crystal & system & functional & remark & defect level (+2/+1) above E$_{V}$ of a-InGaZnO$_{4}$ [eV] \\
\hline
aluminum on gallium's site with extra fluorine near the interface of amorphous SiO$_{2}$ on amorphous InGaZnO$_{4}$, model 2 & 6.4 Å into the a-InGaZnO$_{4}$ from interface 1 & DFT-HSE06 & one site in one model; a metastable level; includes a wider rearrangement of the stack; its depth differs with its charge; this method missed its lab check & 1.37 \\